Simulation summary

| compound | symmetry | system | method | remark | result |
|---|---|---|---|---|---|
| orthorhombic GeSi2N4 | Imma, #74 | -2.4% biaxial strain in the (001) plane | PBE | doubtful | elastic strain energy 17.83 meV per atom |
| 51R-SiC | R3m, #160 | +1% biaxial strain in the (0001) plane | PBEsol | - | elastic strain energy 3.580 meV per atom; average in-plane normal stress (+ tensile, − compressive) 5.734 GPa |